DFT results

Q: What does r²SCAN give for Nb$_2$O$_7$U (space group No. 63) (remark: the magnetic order is undecided)?
A: The magnetic moment per atom is 0.20 Bohr magnetons per atom.

Q: What does PBEsol give for H$_3$PdRh (space group No. 160)?
A: The magnetic moment per atom is 0.00 Bohr magnetons per atom.

Task: estimate the r2SCAN+rVV10 result for Cl$_4$Cs$_2$I$_2$Pd (space group No. 139).
Answer: magnetic moment per atom 0.00 Bohr magnetons per atom

Q: What does r²SCAN give for AlK$_3$O$_8$V$_2$ (space group No. 164)?
A: The magnetic moment per atom is 0.00 Bohr magnetons per atom.

Task: estimate the r²SCAN result for F$_3$La (space group No. 176).
Answer: magnetic moment per atom 0.00 Bohr magnetons per atom

Task: estimate the r²SCAN result for DyIrSn (space group P-62m) (remark: 4f moments left out).
Answer: magnetic moment per atom 0.00 Bohr magnetons per atom

Q: What does r²SCAN give for InRh$_2$Sm$_2$ (space group No. 127) (remark: 4f moments left out)?
A: The magnetic moment per atom is 0.00 Bohr magnetons per atom.

Task: estimate the r²SCAN result for Be$_8$Mn$_4$Sc (space group No. 139).
Answer: magnetic moment per atom 0.00 Bohr magnetons per atom